formula; symmetry; system; functional; remark; N(E) within ~0.4 eV of EF [states/eV per atom]
Bi4 In1 Se7; No. 164; +2% biaxial strain parallel to (0001); r2SCAN-L; doubtful: the average over energy may be far from the value at the Fermi level itself, and can even change the other way; 0.247